Within PBE0-D3(BJ)//ωB97X-D3(BJ), the gas-phase dissociative ionization e⁻ + WO2(OiPr)2 → WO2(OiPr) + OiPr⁺ (rearranged) + 2 e⁻ (remark: not checked against measurements) is found to have an Eth (thermochemical, 0 K) of 10.31 eV. Within CCSD(T)//ωB97X-D3(BJ), the gas-phase dissociative ionization e⁻ + GeH2Me → GeHMe + H⁺ + 2 e⁻ (remark: not checked against measurements) is found to have an Eth (thermochemical, 0 K) of 15.99 eV.